Task: estimate the r2SCAN meta-GGA result for MgSc$_{3}$C (magnesium scandium carbide) (Pm$\bar{3}$m, No. 221) (remark: without LO-TO splitting).
Answer: highest-frequency Γ mode without LO–TO splitting 368 cm⁻¹

Task: estimate the PET-OMAD-S (machine-learned potential) result for PdGe (P213) (at 10 GPa) (remark: without LO-TO splitting).
Answer: highest-frequency Γ mode without LO–TO splitting 225 cm⁻¹